Relaxed structures from a DFT study of the P vacancy at the perfect screw dislocation in InP (F-43m)

They can include metastable forms and reference structures, such as a clean host or a free molecule. Learned potentials proposed many of the starting structures, and made any amorphous part.

The defect in the dipole's cell (In288P287, charge -1), relaxed in r2SCAN:
575
Lattice="22.1075 -20.4519 2.0873 21.4886 20.4519 -2.0897 0 0 16.707" pbc="T T T"
In 31.325 10.633 -1.015
P 14.398 9.733 -0.811
P 28.905 9.821 -0.794
In 14.392 7.177 -0.714
P 26.506 6.417 -0.608
P 21.652 9.803 -0.57
In 16.807 10.597 -0.642
In 24.063 10.672 -0.611
P 16.803 13.151 -0.604
In 26.463 14.103 -0.632
P 19.256 6.375 -0.55
In 21.664 7.245 -0.528
P 24.052 13.232 -0.534
In 19.206 14.023 -0.505
In 19.288 3.822 -0.392
P 19.184 16.576 -0.335
In 21.578 17.462 -0.313
P 39.946 -0.484 0.047
In 42.332 0.412 0.041
P 21.475 20.008 -0.011
In 34.818 0.258 0.062
In 6.011 0.499 0.113
In 14.7 -3.075 0.409
In 31.729 0.36 0.357
P 5.914 3.039 0.418
In 29.202 -2.898 0.481
In 37.387 3.729 0.484
P 12.348 -4.048 0.74
P 34.982 2.835 0.695
In 8.324 3.856 0.675
P 31.645 -7.167 0.826
In 12.286 -6.568 0.823
P 8.33 6.425 0.774
In 32.559 7.212 0.93
P 10.75 9.796 0.995
P 32.553 9.78 1.038
In 10.747 7.23 1.116
P 9.839 -7.256 1.19
In 34.017 -6.222 1.173
P 33.95 -3.612 1.165
P 30.136 6.423 1.231
In 13.167 10.633 1.219
In 30.178 3.867 1.267
In 27.7 10.688 1.323
P 13.231 2.892 1.372
P 15.618 6.34 1.408
P 27.698 13.255 1.419
P 11.147 -0.612 1.521
In 18.029 7.204 1.522
In 25.293 7.272 1.482
P 18.021 9.76 1.462
P 25.284 9.833 1.464
In 20.43 10.631 1.52
In 15.572 14.012 1.465
In 7.338 -2.879 1.571
P 27.769 3.003 1.611
In 15.63 3.782 1.574
P 22.881 6.403 1.566
P 20.418 13.187 1.582
In 22.823 14.061 1.574
P 4.941 -3.788 1.652
In 36.391 -3.017 1.651
P 20.502 2.966 1.726
In 22.907 3.846 1.714
P 22.787 16.615 1.757
In 27.827 0.441 1.927
P 25.422 -0.41 2.03
In 13.459 0.384 1.999
In 20.606 0.421 2.043
P 18.209 -0.464 2.101
P 36.262 -0.476 2.076
In 38.683 0.392 2.134
In 2.366 0.452 2.094
P 7.228 -0.356 2.179
P 20.792 -17.49 2.419
In 23.194 -16.603 2.42
P 23.121 -3.831 2.373
In 18.287 -3.014 2.375
In 25.529 -2.947 2.42
P 15.887 -3.894 2.522
P 38.648 2.931 2.534
In 4.711 3.876 2.523
P 23.178 -14.047 2.567
In 18.32 -13.269 2.617
In 25.586 -13.173 2.642
In 20.738 -9.825 2.612
P 20.737 -7.265 2.552
In 23.147 -6.385 2.553
P 15.911 -14.148 2.731
P 18.329 -10.705 2.672
P 25.593 -10.612 2.664
P 28.013 -7.172 2.704
In 15.896 -6.45 2.665
P 30.482 -3.745 2.677
In 11.036 -3.02 2.699
In 28.002 -9.729 2.801
P 9.551 3.125 2.836
In 13.486 -9.865 2.893
P 13.491 -7.307 2.926
In 30.435 -6.31 2.883
In 33.788 3.789 2.861
P 33.783 6.356 2.979
In 9.477 0.589 3.09
P 35.268 -7.258 3.243
In 31.305 0.602 3.242
In 31.333 10.661 3.162
In 8.627 -6.335 3.323
P 11.983 6.352 3.257
In 32.884 -2.979 3.431
P 31.353 3.139 3.401
In 11.988 3.781 3.383
In 28.924 7.26 3.358
P 14.378 9.773 3.355
P 28.916 9.827 3.384
P 8.662 -3.759 3.522
In 14.393 7.21 3.458
In 16.796 10.609 3.533
In 26.46 14.092 3.539
P 19.246 6.357 3.628
P 26.508 6.425 3.561
In 21.656 7.234 3.648
P 21.648 9.793 3.607
In 24.059 10.663 3.565
P 16.787 13.166 3.566
P 24.05 13.222 3.642
P 37.676 -3.889 3.698
P 16.855 2.923 3.712
In 26.537 3.866 3.681
In 19.194 14.033 3.673
In 3.699 -2.953 3.789
In 40.07 -3.016 3.849
P 24.129 3.001 3.812
In 19.267 3.8 3.787
P 19.164 16.588 3.847
In 21.563 17.469 3.873
P 21.832 -0.441 4.135
P 29.044 -0.359 4.067
In 16.9 0.384 4.126
In 24.22 0.453 4.098
P 14.459 -0.486 4.245
P 39.991 -0.468 4.153
P 3.522 -0.418 4.175
In 42.379 0.416 4.19
P 21.451 20.015 4.193
In 35.268 0.386 4.298
In 5.896 0.454 4.256
In 21.905 -2.987 4.439
P 24.418 -17.453 4.488
In 19.565 -16.649 4.534
P 19.505 -3.871 4.47
In 19.526 -6.426 4.636
P 26.754 -3.782 4.559
In 14.635 -3.032 4.584
In 29.162 -2.884 4.636
P 5.937 3.017 4.597
P 19.552 -14.09 4.689
P 26.8 -14.021 4.736
In 21.959 -13.212 4.663
P 21.958 -10.653 4.703
In 24.368 -9.777 4.739
P 17.121 -7.301 4.737
P 24.365 -7.218 4.663
P 32.967 -0.621 4.748
In 37.424 3.78 4.674
In 17.123 -9.858 4.774
In 26.776 -6.338 4.758
In 14.711 -13.281 4.853
In 29.209 -13.166 4.918
P 14.718 -10.725 4.938
P 29.21 -10.612 4.906
P 12.194 -3.778 4.889
P 35.028 2.902 4.877
In 8.321 3.963 4.898
P 31.641 -7.246 5.013
In 12.232 -6.374 4.992
P 8.313 6.495 4.967
In 31.632 -9.801 5.136
In 32.547 7.217 5.111
P 10.752 9.788 5.182
P 32.549 9.784 5.212
In 10.753 7.229 5.295
P 9.834 -7.22 5.371
In 34.09 -6.548 5.37
P 34.149 -4.033 5.42
P 30.125 6.431 5.441
In 13.175 10.591 5.446
In 30.117 3.869 5.541
In 27.691 10.685 5.494
P 13.214 2.832 5.585
P 15.605 6.325 5.581
P 18.015 9.757 5.633
P 25.28 9.824 5.64
P 27.681 13.245 5.598
In 7.36 -2.924 5.724
P 22.879 6.4 5.741
In 18.02 7.196 5.698
In 25.29 7.263 5.658
In 20.427 10.63 5.695
In 15.58 13.99 5.664
In 22.826 14.065 5.749
P 4.948 -3.804 5.825
In 36.494 -3.074 5.818
P 27.713 3.035 5.798
In 15.616 3.757 5.762
P 20.417 13.19 5.754
P 20.504 2.964 5.897
In 22.909 3.844 5.885
P 22.796 16.622 5.93
In 9.451 0.552 6.047
In 27.799 0.492 6.104
P 18.203 -0.478 6.195
P 25.401 -0.399 6.221
In 20.591 0.415 6.175
P 36.559 -0.543 6.253
P 7.11 -0.416 6.311
In 2.357 0.45 6.314
In 38.887 0.393 6.315
In 13.359 0.348 6.433
In 18.271 -3.023 6.532
P 20.801 -17.489 6.591
In 23.199 -16.609 6.593
P 23.114 -3.829 6.559
In 25.517 -2.937 6.603
P 23.181 -14.052 6.742
P 20.734 -7.26 6.737
In 23.143 -6.384 6.736
P 15.874 -3.908 6.653
P 38.683 2.925 6.703
In 4.707 3.873 6.677
In 18.336 -13.248 6.797
In 25.587 -13.178 6.82
P 25.582 -10.622 6.84
In 20.741 -9.818 6.794
In 15.893 -6.463 6.824
P 30.404 -3.81 6.817
P 15.929 -14.112 6.921
P 18.333 -10.689 6.858
P 27.987 -7.21 6.874
In 13.482 -9.865 7.031
In 27.995 -9.765 6.973
P 13.48 -7.305 7.022
In 30.406 -6.364 7.045
P 32.946 -0.63 7
P 9.539 2.989 6.968
In 11.042 -3.128 7.132
In 33.736 3.768 7.052
P 33.767 6.341 7.152
In 31.325 10.642 7.344
In 32.837 -3.152 7.39
P 11.968 6.344 7.436
P 35.281 -7.313 7.524
In 8.608 -6.356 7.515
In 11.939 3.779 7.539
In 28.899 7.295 7.539
P 11.151 -0.61 7.612
P 31.332 2.985 7.585
In 14.39 7.176 7.644
P 14.392 9.732 7.555
P 28.9 9.847 7.564
P 8.613 -3.796 7.736
P 26.496 6.428 7.747
In 16.802 10.594 7.716
In 24.066 10.668 7.742
In 26.465 14.097 7.721
P 19.258 6.373 7.805
In 21.669 7.24 7.828
P 21.654 9.799 7.783
P 16.796 13.149 7.757
P 24.053 13.228 7.819
P 37.672 -3.912 7.926
P 16.892 2.936 7.894
In 26.514 3.871 7.897
In 19.2 14.025 7.854
In 40.06 -3.023 8.049
In 3.71 -2.942 7.961
P 24.109 3 7.997
In 19.293 3.819 7.965
P 19.171 16.579 8.032
In 21.567 17.462 8.049
P 28.891 -0.431 8.244
In 35.129 0.314 8.22
P 21.764 -0.439 8.313
In 17.114 0.407 8.302
In 24.156 0.451 8.267
P 14.778 -0.53 8.398
P 39.974 -0.484 8.423
P 3.6 -0.403 8.365
In 42.354 0.411 8.412
P 21.452 20.005 8.38
In 6.003 0.495 8.474
In 31.229 0.547 8.508
P 19.475 -3.867 8.645
In 21.877 -2.985 8.613
P 24.412 -17.452 8.671
In 19.586 -16.637 8.712
P 26.735 -3.809 8.731
In 21.966 -13.213 8.839
P 24.357 -7.23 8.841
In 19.509 -6.423 8.816
In 14.704 -3.073 8.764
In 29.148 -2.938 8.827
P 5.911 3.036 8.776
In 37.399 3.738 8.825
P 19.562 -14.084 8.865
P 26.801 -14.022 8.915
P 21.958 -10.656 8.881
In 24.367 -9.785 8.918
P 17.1 -7.292 8.918
In 26.766 -6.359 8.933
In 14.693 -13.265 9.034
In 17.106 -9.854 8.955
P 35.002 2.818 9.009
In 8.321 3.851 9.033
In 29.204 -13.149 9.129
P 14.689 -10.697 9.116
P 29.21 -10.598 9.096
P 12.351 -4.045 9.094
P 8.327 6.419 9.134
P 31.628 -7.233 9.188
In 12.288 -6.564 9.179
In 31.638 -9.792 9.319
In 32.558 7.217 9.292
P 10.748 9.786 9.363
P 32.554 9.784 9.395
P 9.841 -7.249 9.546
In 10.745 7.221 9.478
In 34.033 -6.407 9.56
P 34.021 -3.838 9.588
P 30.121 6.48 9.607
In 13.167 10.613 9.604
P 13.233 2.893 9.728
In 30.138 3.941 9.673
In 27.701 10.689 9.69
P 15.617 6.342 9.767
In 25.295 7.271 9.848
P 18.021 9.759 9.817
P 25.285 9.832 9.822
P 27.7 13.256 9.777
In 15.569 14.012 9.829
In 7.338 -2.88 9.926
P 11.151 -0.611 9.876
In 15.632 3.783 9.93
P 22.885 6.4 9.925
In 18.03 7.202 9.877
In 20.43 10.629 9.873
P 20.417 13.186 9.935
In 22.824 14.059 9.928
P 4.942 -3.793 10.007
In 36.428 -3.031 9.994
P 27.745 3.015 9.968
P 20.508 2.964 10.087
In 22.913 3.842 10.084
P 22.786 16.612 10.112
In 27.69 0.451 10.297
P 36.212 -0.505 10.413
P 25.32 -0.422 10.395
In 13.463 0.384 10.354
In 20.615 0.419 10.417
P 18.216 -0.464 10.463
P 7.23 -0.358 10.535
In 2.348 0.449 10.466
In 38.64 0.366 10.494
P 23.093 -3.841 10.726
In 18.289 -3.015 10.734
P 20.799 -17.49 10.778
In 23.198 -16.604 10.778
In 25.495 -2.956 10.77
P 23.177 -14.049 10.924
P 20.727 -7.271 10.908
In 23.134 -6.393 10.911
P 15.888 -3.893 10.878
P 38.633 2.912 10.881
In 4.708 3.877 10.882
In 18.323 -13.267 10.97
In 25.584 -13.179 10.998
P 18.326 -10.705 11.027
P 25.585 -10.62 11.019
In 20.734 -9.829 10.968
In 15.897 -6.45 11.022
P 30.438 -3.776 10.99
P 15.915 -14.145 11.08
P 27.994 -7.19 11.054
In 11.039 -3.019 11.054
In 27.992 -9.742 11.155
In 30.412 -6.328 11.223
P 9.551 3.126 11.192
In 33.782 3.744 11.208
In 13.488 -9.862 11.25
P 13.492 -7.305 11.282
P 33.784 6.322 11.322
In 31.313 0.506 11.399
In 9.48 0.59 11.444
In 31.334 10.659 11.521
P 11.984 6.353 11.617
P 35.266 -7.281 11.667
In 8.629 -6.335 11.68
In 32.846 -2.993 11.685
P 31.359 3.057 11.712
In 11.988 3.781 11.74
P 14.38 9.773 11.734
In 14.394 7.209 11.822
In 28.927 7.26 11.754
P 28.917 9.828 11.755
P 8.665 -3.758 11.876
P 26.511 6.423 11.93
In 16.798 10.611 11.89
In 24.06 10.662 11.922
P 16.788 13.167 11.926
In 26.461 14.092 11.894
P 19.248 6.356 11.983
In 21.657 7.233 12.004
P 21.65 9.791 11.96
P 24.052 13.221 11.995
In 19.195 14.035 12.027
P 37.652 -3.888 12.078
In 3.698 -2.956 12.143
P 16.858 2.92 12.067
In 19.27 3.798 12.145
In 26.553 3.862 12.062
In 40.046 -3.015 12.216
P 24.144 2.998 12.184
P 19.157 16.589 12.203
In 21.557 17.468 12.225
P 29.025 -0.349 12.347
P 3.524 -0.42 12.533
P 21.847 -0.438 12.517
In 16.904 0.383 12.485
In 24.241 0.452 12.511
P 21.439 20.015 12.54
P 14.462 -0.486 12.601
P 39.892 -0.474 12.559
In 42.303 0.407 12.57
In 5.897 0.455 12.611
In 35.041 0.259 12.663
P 24.414 -17.454 12.849
P 19.506 -3.872 12.83
In 21.907 -2.987 12.804
In 19.55 -16.659 12.886
P 26.739 -3.782 12.896
In 14.636 -3.033 12.94
In 29.139 -2.858 12.943
P 19.546 -14.099 13.043
In 21.953 -13.217 13.019
P 24.364 -7.219 13.017
In 19.524 -6.428 12.995
P 32.774 -0.813 12.969
P 5.939 3.02 12.953
In 37.382 3.735 13.019
P 26.8 -14.018 13.093
P 21.956 -10.657 13.059
In 17.119 -9.864 13.131
In 24.366 -9.778 13.095
P 17.12 -7.305 13.094
In 26.775 -6.333 13.109
In 14.707 -13.296 13.206
P 12.196 -3.779 13.244
P 34.995 2.826 13.221
In 29.208 -13.159 13.275
P 14.716 -10.737 13.292
P 29.21 -10.603 13.262
In 12.233 -6.375 13.348
In 8.322 3.97 13.253
P 8.316 6.504 13.321
P 31.637 -7.223 13.361
In 31.629 -9.779 13.493
In 32.554 7.193 13.458
P 10.752 9.808 13.536
In 10.754 7.245 13.65
P 32.55 9.765 13.563
P 9.835 -7.221 13.727
In 34.067 -6.481 13.771
P 34.081 -3.959 13.784
P 30.153 6.353 13.801
In 13.168 10.627 13.81
P 13.213 2.83 13.938
In 30.193 3.762 13.901
P 15.609 6.32 13.936
In 27.689 10.687 13.858
In 25.289 7.263 14.02
P 18.02 9.756 13.985
P 25.279 9.824 13.997
In 20.429 10.63 14.046
P 27.68 13.245 13.956
In 15.579 14.007 14.018
In 7.362 -2.924 14.076
In 15.615 3.754 14.115
P 22.878 6.401 14.098
In 18.021 7.196 14.05
P 20.422 13.189 14.103
In 22.829 14.066 14.099
P 4.951 -3.805 14.177
In 36.436 -3.069 14.192
P 27.761 3.015 14.165
In 22.913 3.846 14.247
P 20.508 2.964 14.256
P 22.802 16.623 14.276
In 9.455 0.553 14.397
In 20.597 0.416 14.546
In 27.963 0.475 14.503
P 18.208 -0.478 14.555
P 25.516 -0.385 14.609
P 36.307 -0.549 14.716
P 7.116 -0.416 14.661
In 38.69 0.358 14.719
In 2.347 0.453 14.662
In 13.355 0.347 14.786
P 20.781 -17.494 14.949
In 23.185 -16.61 14.949
P 23.135 -3.821 14.918
In 18.274 -3.024 14.891
P 15.876 -3.91 15.01
In 25.545 -2.929 14.96
In 4.707 3.881 15.029
P 23.182 -14.05 15.098
In 20.739 -9.821 15.149
P 20.741 -7.26 15.093
In 23.151 -6.379 15.091
P 30.43 -3.679 15.122
P 38.641 2.907 15.062
In 18.321 -13.266 15.151
In 25.59 -13.164 15.175
P 18.33 -10.701 15.212
P 25.599 -10.603 15.193
P 28.032 -7.155 15.221
In 15.892 -6.466 15.179
P 15.916 -14.146 15.272
In 28.013 -9.722 15.325
P 9.54 2.99 15.32
In 13.481 -9.874 15.385
P 13.479 -7.313 15.377
In 30.457 -6.258 15.387
In 33.751 3.754 15.401
In 11.041 -3.129 15.486
In 32.773 -2.544 15.485
P 33.774 6.328 15.505
P 11.97 6.348 15.785
P 35.269 -7.269 15.902
In 8.607 -6.357 15.87
P 31.419 2.804 15.947
In 11.939 3.782 15.89
In 28.918 7.262 15.878
P 11.149 -0.612 15.965
P 8.613 -3.797 16.09
P 16.889 2.934 16.245
In 26.536 3.858 16.245
P 37.654 -3.899 16.286
In 3.715 -2.939 16.309
In 40.046 -3.027 16.405
P 24.125 2.997 16.35
P 29.22 -0.379 16.644
In 24.21 0.447 16.627
P 3.609 -0.399 16.703
P 21.803 -0.432 16.67
In 17.105 0.406 16.653
P 14.772 -0.533 16.75
P 24.41 -17.448 17.022
P 19.488 -3.863 17
In 21.893 -2.98 16.97
In 19.553 -16.656 17.066
P 26.785 -3.782 17.09
P 19.551 -14.097 17.219
In 21.957 -13.216 17.191
P 21.964 -10.656 17.233
P 24.38 -7.217 17.193
In 19.513 -6.42 17.169
P 26.808 -14.011 17.267
In 17.106 -9.855 17.308
In 24.374 -9.775 17.27
P 17.104 -7.293 17.272
In 26.794 -6.338 17.283
In 14.696 -13.274 17.385
P 29.224 -10.57 17.447
In 29.21 -13.127 17.48
P 14.691 -10.704 17.468
In 31.649 -9.741 17.665
